Computed values

In3As2Sb in Cmc21, (010) surface, 11.4 Å film
functional: DFT-HSE06
calculated band gap: 1.08 eV

ordered InAs0.2Sb0.8 (100) in I-4, 20.3 Å slab
functional: WC
calculated band gap: 0.49 eV

SrPd2Sb in Pnma
functional: DFT-HSE06
calculated band gap: 0.00 eV

PbCd2Se3 (010) in C2/c, 18.5 Å slab
functional: TM
calculated band gap: 0.63 eV

Pd2NiSn4 (11-20) in R-3m, 10.5 Å slab
functional: DFT-HSE06
calculated band gap: 0.00 eV

RhPd8 in I4/mmm
functional: vdW-DF-C09
calculated band gap: 0.00 eV

IrRh (110) in Pmmn, 4.4 Å slab
functional: DFT-HSE06
calculated band gap: 0.00 eV

Cu8Si (100) in I4/mmm, 11.3 Å slab
functional: DFT-r2SCAN
calculated band gap: 0.00 eV